| Formula | System | Functional | Remark | (+1/0) charge transition level above the VBM of Si0.75Ge0.25 [eV] |
|---|---|---|---|---|
| germanium dangling bond with three silicon neighbors near the interface between SiO2 and relaxed Si0.75Ge0.25(001) | in the Si0.75Ge0.25, 0.6 Å away from interface 2 | DFT-HSE06 | one site in one model; one charge is only metastable; this method failed its lab check on Si and SiC | -0.33 |